the aqueous oxidation of the Si-Ge bond of SiH2-Ge on an edge of a ten-atom cage cut from silicon and capped with H, as on a (100) face, with Si elsewhere (a cluster model of SiGe) by H2O2, 3 further explicit waters, etchant at 1 mol/L, multistep oxidation by LC-ωPBE-D3(BJ)/SMD//B3LYP-D4 (remark: this method missed its lab check; in ωB97M-V/SMD it lies below a neighboring minimum, so is no barrier from that side) → ΔG‡(TS1) relative to separated reactants (Si–O formation + 2 H transfers, 25 °C) 102.9 kJ/mol